ωB97M-V//ωB97X-D3(BJ) gives gaseous Mo(cod)(CO)3 (name: tricarbonyl(1,5-cyclooctadiene)molybdenum) a C 2p contribution to the orbital occupied by the extra electron at the optimized anion geometry of 50 %, a Mo 4d contribution to the orbital occupied by the extra electron at the optimized anion geometry of 24 %, an O 2p contribution to the orbital occupied by the extra electron at the optimized anion geometry of 11 %, a portion of the geometry-optimised anion's extra-electron orbital falling outside the shells occupied in the free atoms of 5 % and a root-mean-square radius of the excess electron's orbital at the optimized anion geometry of 2.2 Å. ωB97M-V//ωB97X-D3(BJ) predicts that gaseous Si(OMe)3(OAc) (name: (acetato)trimethoxysilane) (remark: the ion is at best metastable) has a C 2p contribution to the orbital occupied by the extra electron at the optimized anion geometry of 48 %, an O 2p contribution to the orbital occupied by the extra electron at the optimized anion geometry of 28 %, a C 2s contribution to the orbital occupied by the extra electron at the optimized anion geometry of 7 %, a H 1s contribution to the orbital occupied by the extra electron at the optimized anion geometry of 7 %, a Si 3p contribution to the orbital occupied by the extra electron at the optimized anion geometry of 4 % and a portion of the geometry-optimised anion's extra-electron orbital falling outside the shells occupied in the free atoms of 5 %. ωB97M-V//ωB97X-D3(BJ) predicts that gaseous Mo(C2H4)(CO)4 (name: tetracarbonyl(ethylene)molybdenum) has a C 2p contribution to the orbital occupied by the extra electron at the optimized anion geometry of 51 %, a Mo 4d contribution to the orbital occupied by the extra electron at the optimized anion geometry of 23 %, an O 2p contribution to the orbital occupied by the extra electron at the optimized anion geometry of 14 %, a portion of the geometry-optimised anion's extra-electron orbital falling outside the shells occupied in the free atoms of 5 % and a root-mean-square radius of the excess electron's orbital at the optimized anion geometry of 2.2 Å. ωB97M-V//ωB97X-D3(BJ) predicts that gaseous W(CO)4 (name: tetracarbonyltungsten) has a C 2p contribution to the orbital occupied by the extra electron at the optimized anion geometry of 35 %, a W 6s contribution to the orbital occupied by the extra electron at the optimized anion geometry of 18 %, a W 5d contribution to the orbital occupied by the extra electron at the optimized anion geometry of 18 %, an O 2p contribution to the orbital occupied by the extra electron at the optimized anion geometry of 13 %, a C 2s contribution to the orbital occupied by the extra electron at the optimized anion geometry of 5 % and a portion of the geometry-optimised anion's extra-electron orbital falling outside the shells occupied in the free atoms of 11 %. ωB97M-V//ωB97X-D3(BJ) gives gaseous InMe3(py) (name: trimethyl(pyridine)indium) a C 2p contribution to the orbital occupied by the extra electron at the optimized anion geometry of 72 %, a N 2p contribution to the orbital occupied by the extra electron at the optimized anion geometry of 25 % and a root-mean-square radius of the excess electron's orbital at the optimized anion geometry of 2.0 Å. ωB97M-V//ωB97X-D3(BJ) gives gaseous RuH2(CO)3 (name: tricarbonyldihydridoruthenium) a C 2p contribution to the orbital occupied by the extra electron at the optimized anion geometry of 40 %, a Ru 4d contribution to the orbital occupied by the extra electron at the optimized anion geometry of 19 %, an O 2p contribution to the orbital occupied by the extra electron at the optimized anion geometry of 15 %, a H 1s contribution to the orbital occupied by the extra electron at the optimized anion geometry of 12 %, a Ru 5s contribution to the orbital occupied by the extra electron at the optimized anion geometry of 6 % and a portion of the geometry-optimised anion's extra-electron orbital falling outside the shells occupied in the free atoms of 6 %. ωB97M-V//ωB97X-D3(BJ) gives gaseous Al(hfac) (name: (hexafluoroacetylacetonato)aluminium) a C 2p contribution to the orbital occupied by the extra electron at the optimized anion geometry of 63 %, an O 2p contribution to the orbital occupied by the extra electron at the optimized anion geometry of 27 %, a F 2p contribution to the orbital occupied by the extra electron at the optimized anion geometry of 5 %, a portion of the geometry-optimised anion's extra-electron orbital falling outside the shells occupied in the free atoms of 4 % and a root-mean-square radius of the excess electron's orbital at the optimized anion geometry of 1.9 Å. ωB97M-V//ωB97X-D3(BJ) predicts that gaseous Ru(CO)3(N2) (name: tricarbonyl(dinitrogen)ruthenium) has a C 2p contribution to the orbital occupied by the extra electron at the optimized anion geometry of 30 %, a Ru 4d contribution to the orbital occupied by the extra electron at the optimized anion geometry of 21 %, a N 2p contribution to the orbital occupied by the extra electron at the optimized anion geometry of 18 %, an O 2p contribution to the orbital occupied by the extra electron at the optimized anion geometry of 12 %, a C 2s contribution to the orbital occupied by the extra electron at the optimized anion geometry of 8 % and a portion of the geometry-optimised anion's extra-electron orbital falling outside the shells occupied in the free atoms of 10 %. ωB97M-V//ωB97X-D3(BJ) gives gaseous HCOF (name: formyl fluoride) (remark: the ion is at best metastable) a C 2p contribution to the orbital occupied by the extra electron at the optimized anion geometry of 43 %, an O 2p contribution to the orbital occupied by the extra electron at the optimized anion geometry of 30 %, a C 2s contribution to the orbital occupied by the extra electron at the optimized anion geometry of 9 %, a F 2p contribution to the orbital occupied by the extra electron at the optimized anion geometry of 6 %, a portion of the geometry-optimised anion's extra-electron orbital falling outside the shells occupied in the free atoms of 8 % and a root-mean-square radius of the excess electron's orbital at the optimized anion geometry of 1.6 Å. ωB97M-V//ωB97X-D3(BJ) gives gaseous CCl3I (name: trichloroiodomethane) a C 2p contribution to the orbital occupied by the extra electron at the optimized anion geometry of 32 %, an I 5p contribution to the orbital occupied by the extra electron at the optimized anion geometry of 24 %, a Cl 3p contribution to the orbital occupied by the extra electron at the optimized anion geometry of 23 %, a C 2s contribution to the orbital occupied by the extra electron at the optimized anion geometry of 14 %, a portion of the geometry-optimised anion's extra-electron orbital falling outside the shells occupied in the free atoms of 6 % and a root-mean-square radius of the excess electron's orbital at the optimized anion geometry of 2.1 Å. ωB97M-V//ωB97X-D3(BJ) predicts that gaseous PhPO3H2 (name: phenylphosphonic acid) (remark: the ion is at best metastable) has a C 2p contribution to the orbital occupied by the extra electron at the optimized anion geometry of 86 %, a P 3p contribution to the orbital occupied by the extra electron at the optimized anion geometry of 5 %, an O 2p contribution to the orbital occupied by the extra electron at the optimized anion geometry of 4 %, a portion of the geometry-optimised anion's extra-electron orbital falling outside the shells occupied in the free atoms of 5 % and a root-mean-square radius of the excess electron's orbital at the optimized anion geometry of 2.2 Å. ωB97M-V//ωB97X-D3(BJ) gives gaseous Ru(cod)(CO)2 (name: dicarbonyl(1,5-cyclooctadiene)ruthenium) a C 2p contribution to the orbital occupied by the extra electron at the optimized anion geometry of 56 %, a Ru 4d contribution to the orbital occupied by the extra electron at the optimized anion geometry of 16 %, an O 2p contribution to the orbital occupied by the extra electron at the optimized anion geometry of 12 %, a portion of the geometry-optimised anion's extra-electron orbital falling outside the shells occupied in the free atoms of 5 % and a root-mean-square radius of the excess electron's orbital at the optimized anion geometry of 2.3 Å. ωB97M-V//ωB97X-D3(BJ) gives gaseous Mo(CO)5(PMe3) (name: pentacarbonyl(trimethylphosphine)molybdenum) (remark: more diffuse functions might bind the anion more; the ion is at best metastable) a C 2p contribution to the orbital occupied by the extra electron at the optimized anion geometry of 56 %, an O 2p contribution to the orbital occupied by the extra electron at the optimized anion geometry of 23 %, a P 3s contribution to the orbital occupied by the extra electron at the optimized anion geometry of 6 %, a portion of the geometry-optimised anion's extra-electron orbital falling outside the shells occupied in the free atoms of 10 % and a root-mean-square radius of the excess electron's orbital at the optimized anion geometry of 3.0 Å. ωB97M-V//ωB97X-D3(BJ) predicts that gaseous CHFCl (name: chlorofluoromethyl radical) has a C 2p contribution to the orbital occupied by the extra electron at the optimized anion geometry of 53 %, a C 2s contribution to the orbital occupied by the extra electron at the optimized anion geometry of 18 %, a Cl 3p contribution to the orbital occupied by the extra electron at the optimized anion geometry of 13 %, a F 2p contribution to the orbital occupied by the extra electron at the optimized anion geometry of 9 % and a root-mean-square radius of the excess electron's orbital at the optimized anion geometry of 1.5 Å. ωB97M-V//ωB97X-D3(BJ) gives gaseous GaH3(py) (name: trihydrido(pyridine)gallium) a C 2p contribution to the orbital occupied by the extra electron at the optimized anion geometry of 72 %, a N 2p contribution to the orbital occupied by the extra electron at the optimized anion geometry of 25 % and a root-mean-square radius of the excess electron's orbital at the optimized anion geometry of 2.0 Å. ωB97M-V//ωB97X-D3(BJ) predicts that gaseous CBrI2 (name: bromodiiodomethyl radical) has a C 2p contribution to the orbital occupied by the extra electron at the optimized anion geometry of 35 %, an I 5p contribution to the orbital occupied by the extra electron at the optimized anion geometry of 31 %, a C 2s contribution to the orbital occupied by the extra electron at the optimized anion geometry of 18 %, a Br 4p contribution to the orbital occupied by the extra electron at the optimized anion geometry of 12 % and a root-mean-square radius of the excess electron's orbital at the optimized anion geometry of 2.1 Å.